First-principles data

According to ωB97M-V//ωB97X-D3(BJ), the gas-phase dissociative electron attachment e⁻ + Ru(CO)4(OH2) → Ru(CO)3(OH2)⁻ (as loosely held pieces) + CO (remark: not checked against measurements) has a thermochemical threshold energy at 0 K of -0.03 eV.
At the ωB97M-V//ωB97X-D3(BJ) level, the gas-phase dissociative electron attachment e⁻ + ZnEt(NH2) → ZnEt + NH2⁻ (remark: not checked against measurements) shows a thermochemical threshold energy at 0 K of 2.92 eV.
According to r2SCAN+rVV10, acetic acid adsorbed on fluorinated monoclinic HfO2(-111), with 18.3 F per nm² (coverage 0.76 per nm², intact) (remark: the surface is metastable, as it has a lower form; a bond of the surface opens) has a deformation energy of the surface of 0.83 eV, a deformation energy of the adsorbate of 0.19 eV, an interaction energy of the deformed adsorbate and surface of -2.53 eV and a nonlocal dispersion term of the adsorption energy of -0.30 eV.
At the r2SCAN molecular dynamics level, a primary knock-on oxygen atom in O2 Si1 (α-quartz structure, bonded to 2 Si, 180-atom cell at 0 K, kicked along [0.1 0.09 -0.19 1], 54° from pointing at a bonded neighbour, on a line that passes 1.3 Å from the Si atom 1.0 Å ahead) (remark: this method missed its lab check in oxides; from the kinematics of one head-on collision with a free atom) shows a minimum H ion energy to give the threshold recoil (for any lasting damage) of 67.3 eV, a minimum He ion energy to give the threshold recoil (for any lasting damage) of 23.4 eV, a minimum B ion energy to give the threshold recoil (for any lasting damage) of 15.6 eV, a minimum F ion energy to give the threshold recoil (for any lasting damage) of 15.1 eV, a minimum Ar ion energy to give the threshold recoil (for any lasting damage) of 18.4 eV and a minimum As ion energy to give the threshold recoil (for any lasting damage) of 25.9 eV.
According to rev-vdW-DF2, In on Mo's site in free-standing monolayer 2H-MoTe2 (remark: not checked against measurements) has a formation energy when neutral (from solid In and bcc Mo) of 3.19 eV.
At the ωB97X-D3(BJ) level, the transition state of the gas-phase reaction Hf(CH3)2Cp2 + SiF(OSiH3)3 → Hf(CH3)Cp2F + Si(CH3)(OSiH3)3 (singlet path; second reactant: a molecular model of a fluoride; surface modeled: silica) shows a magnitude of the imaginary frequency of 203 cm-1 and a total Hirshfeld charge on the first reactant's atoms of 0.14 e.
According to r2SCAN ΔSCF on r2SCAN+rVV10 geometries, a surface Ni atom (bonded to H and 4 Si, and to Al of the adsorbate; 0.2 Å above the adsorbate-free surface's top heavy atom) beside intact adsorbed AlH3(NMe3) on bare Pnma-NiSi(010) (shortest cell edge along b) (coverage 0.89 per nm²) (remark: its lab check passed, but had no case like this; the thin slab distorts; the surface is metastable, as it has a lower form; its calibration, in a metal, may not carry over; at best metastable, as a reacted form is lower) has a core-level Ni 2p3/2 binding energy (from the Fermi level, calibrated to one measured line) of 853.45 eV.
According to LAK on r2SCAN geometries, an In atom (neighbours O at 2.13, 2.17, 2.17, 2.18, 2.21 and 2.31 Å; nearest metal Zn at 3.01 Å; 3.83 Å from the defect) at interstitial H (charge 0; as H on metal; nearest metals Zn at 1.7 Å, Zn at 2.0 Å, Ga at 2.6 Å, Ga at 3.3 Å and In at 3.3 Å) in In-Ga-Zn oxide (amorphous, 1:1:2 metal atomic ratio) (remark: a learned potential made the glass; the structure isn't a minimum in HSE06; the isotropic part lacks core polarization; this form is never the stable one in HSE06) has an isotropic ¹¹⁵In hyperfine coupling of -94.4 MHz, a principal ¹¹⁵In hyperfine value (smallest in size) of -93.7 MHz, a principal ¹¹⁵In hyperfine value (middle in size) of -94.0 MHz and a principal ¹¹⁵In hyperfine value (largest in size) of -95.6 MHz.